Simulation summary

r2SCAN+rVV10 predicts that ordered Ba0.5Sr0.5S [#160] has an EFG tensor eigenvalue Vzz for Ba of -9.25 ×10²¹ V/m², a ηQ(Ba) of 0.00, an abs(CQ) for Ba of 52.8 MHz, a highest pure quadrupole resonance frequency of barium of 26.4 MHz, an EFG tensor eigenvalue Vzz for Sr of 0.63 ×10²¹ V/m² and a ηQ(Sr) of 0.00. r²SCAN predicts that Mg4Pd5Sn6 intermetallic [#160] has an imaginary part of the dielectric constant due to interband transitions at 0.5 eV of 89, an imaginary part of the dielectric constant due to interband transitions at 0.75 eV of 36, an imaginary part of the dielectric constant due to interband transitions at 1 eV of 20, an imaginary part of the dielectric constant due to interband transitions at 1.25 eV of 13, an imaginary part of the dielectric constant due to interband transitions at 1.5 eV of 8.9 and an imaginary part of the dielectric constant due to interband transitions at 2 eV of 7.8. r2SCAN+U gives RbK2CeCl6 (rubidium potassium cerium chloride) [#14] a heat of formation of -2.4 eV per atom. r2SCAN+rVV10 gives CaAsI [#11] a Fermi-level DOS including spin-orbit effects of 0.06 per eV per atom.